First-principles data

Calculations on TiPtO4 (Cmmm, orthorhombic) with SCAN+rVV10 yield a relative energy vs. the Imm2 polymorph of -11.13 meV atom⁻¹.

Calculations on LaZnGa (Ima2, orthorhombic) with hybrid DFT (HSE06) (remark: doubtful: it includes the strain energy of another functional's geometry) yield a relative energy vs. the Imm2 polymorph of 7.43 meV atom⁻¹.

Calculations on NaCl-type SnS with DFT (PBEsol) yield a relative energy vs. the Imm2 polymorph of -25.59 meV atom⁻¹.